First-principles data

Crystal	Space group	Case	Functional	Remark	Highest zone-center phonon [cm-1]
AlTe	Fm-3m, No. 225	uniaxial strain ∥ [001]: +1.5%, transverse dimensions constant	HSE06	without LO-TO splitting	139
Al6AgCuTa4	C2/m, No. 12	-	r2SCAN	without LO-TO splitting	360